Calculated properties

formula; case; method; remark; ground-state QTAIM charge of W [e]; final-state Bader charge of W, including the core-hole charge [e]
bare W(110); "surface W atom (bonded to 10 W, and to S of the adsorbate; level with the adsorbate-free surface's top heavy atom; one of 2 alike) beside reacted BuSH (split into C4H9S (on W) and H (on W)), coverage 0.88 per nm²"; r²SCAN on r²SCAN+rVV10 geometries; other products may be lower; 0.14; -0.43